Computed values

compound  symmetry  system  theory  result
TaSn₂Se₆  No. 12  two-dimensional structure, 2 monolayers  MS-PBEl  average DOS within approximately ±0.2 eV of the Fermi level 0.188 states/eV per atom
Ti₂CrIr  No. 225  -  LDA  average DOS within approximately ±0.2 eV of the Fermi level 0.873 states/eV per atom; Fermi velocity averaged over the Fermi surface 3.226 10⁵ m/s; spin polarization near E_F -41.91 %; maximum site-projected spin moment 0.821 Bohr magnetons